Simulation summary

When the (210) surface of Ti2P (Pnma) is calculated with r2SCAN, the workfunction is 3.95 eV.
When ZrTaOs(101) (Imma) is calculated with r2SCAN, the workfunction is 3.06 eV.
When ScHf3(112) (Cmcm) is calculated with r2SCAN, the workfunction is 3.54 eV.
We ran r2SCAN on Cr3Si-type trimolybdenum silicide(111) and found that its workfunction is 4.13 eV.
We ran r2SCAN on NbMo4(01-15) (R-3m) and found that its workfunction is 4.49 eV.
When Zr2TaC2(10-1) (C2/c) is calculated with r2SCAN, the workfunction is 3.51 eV.
When W2AlB2(130) (Cmmm) is calculated with r2SCAN, the workfunction is 4.86 eV.
We ran r2SCAN on Mn3FeGe2(010) (Ibam) and found that its workfunction is 4.14 eV.
When the (114) surface of Ti3Pd4 (I4/mmm) is calculated with r2SCAN, the workfunction is 4.18 eV.
We ran r2SCAN on YPd5Al2(114) (I4/mmm) and found that its workfunction is 4.43 eV.
We ran r2SCAN on the (110) surface of ScNi (Pm-3m) (no spin) and found that its workfunction is 3.58 eV.
We ran r2SCAN on the (105) surface of TaMo7 (Immm) and found that its workfunction is 3.89 eV.